Calculated properties

r²SCAN+rVV10 predicts that C12H26S2 (P-1) has a mean electron effective mass of 2.20 electron masses.

r²SCAN gives Fr2H6Pd (Fm-3m) a mean electron effective mass of 1.10 electron masses.

r²SCAN+U predicts that Ba2NiO6Tc (R-3m) has a mean electron effective mass of 7.10 electron masses.

r²SCAN gives Li2N4PuSr2 (C2/m) a mean electron effective mass of 1.20 electron masses.

r²SCAN predicts that Bi2O7Si2 (C2/m) has a mean electron effective mass of 0.75 electron masses.

r²SCAN predicts that CaLi2PaSe4 (I-4m2) has a mean electron effective mass of 0.95 electron masses.

r²SCAN+U gives Na6NiCl8 (Fm-3m) a mean electron effective mass of 10.00 electron masses.

r²SCAN+U gives F2FeO8P2V (P-1) a mean electron effective mass of 4.00 electron masses.

r²SCAN+U+rVV10 predicts that CaCl6KMo (P-31c) has a mean electron effective mass of 20.00 electron masses.

r²SCAN gives CuMoO4 (P21/c) a mean electron effective mass of 9.40 electron masses.

r²SCAN gives Hf3Pd4Sb4 (I-42m) a mean electron effective mass of 0.39 electron masses.

r²SCAN+rVV10 gives BaAgAuSnSe4 (C2) a mean electron effective mass of 0.36 electron masses.

r²SCAN predicts that Ba2CrPaS6 (P21/c) has a mean electron effective mass of 9.30 electron masses.

r²SCAN+U+rVV10 predicts that Br9Cr2LiRb3 (P-3m1) has a mean electron effective mass of 0.57 electron masses.

r²SCAN+U predicts that Mn2O5V (C2/c) has a mean electron effective mass of 1.10 electron masses.

r²SCAN predicts that Ac2H2IP (P-3m1) has a mean electron effective mass of 0.47 electron masses.

r²SCAN+rVV10 gives AlTe (P-6m2) a mean electron effective mass of 0.47 electron masses.

r²SCAN gives H3HoO3 (P63/m) a mean electron effective mass of 0.59 electron masses.

r²SCAN+rVV10 gives Ba5BiO2Sb (P4/mmm) a mean electron effective mass of 0.27 electron masses.

r²SCAN+rVV10 predicts that C26H34N2O4S4 (P-1) has a mean electron effective mass of 2.10 electron masses.

r²SCAN+rVV10 predicts that Fr4SeTe (P4/mmm) has a mean electron effective mass of 0.28 electron masses.

r²SCAN+rVV10 gives Cl2F3Rb5 (C2/m) a mean electron effective mass of 0.47 electron masses.

r²SCAN+U gives As2FeO8Sr (C2/m) a mean electron effective mass of 13.00 electron masses.

r²SCAN+rVV10 predicts that Cl8CsLiTl2 (R32) has a mean electron effective mass of 0.78 electron masses.

r²SCAN+rVV10 gives Cl6NpSe4 (P-1) a mean electron effective mass of 6.50 electron masses.

r²SCAN+rVV10 gives Rb4K2BiSb (P-6m2) a mean electron effective mass of 0.15 electron masses.

r²SCAN predicts that BaCu2F6 (P21/m) has a mean electron effective mass of 31.00 electron masses.

r²SCAN+rVV10 gives AgScTe2 (R-3m) a mean electron effective mass of 0.80 electron masses.

r²SCAN+U predicts that Co2FeO6Pa (R3) has a mean electron effective mass of 11.00 electron masses.

r²SCAN predicts that AgHfS4Sc (Imma) has a mean electron effective mass of 0.43 electron masses.

r²SCAN+U gives ZrWO4 (I41/amd) a mean electron effective mass of 1.30 electron masses.

r²SCAN gives CsN4ReTh (P21/m) a mean electron effective mass of 1.40 electron masses.